| formula | space group | theory | shear modulus of elasticity [GPa] | Young's modulus [GPa] |
|---|---|---|---|---|
| Rb2ZrTe3 | P2_1/c, monoclinic | r²SCAN+rVV10 | 7 | 18 |
| InAsSe | C2/m, monoclinic | r²SCAN+rVV10 | 17 | 42 |